Computed values

HSE06 on r2SCAN geometries run on amorphous-phase InGaZnO4, O atom (bonded to 1 In, 1 Ga and 1 Zn; 1.76 Å from the defect) at interstitial H (charge +1; as a hydroxyl; nearest metals Zn at 2.3 Å, Ga at 2.5 Å, Zn at 2.6 Å, Ga at 2.7 Å and Zn at 3.4 Å) (remark: such values missed their lab check; a learned potential made the glass) finished: quadrupole coupling C_Q of ¹⁷O = 4.24 MHz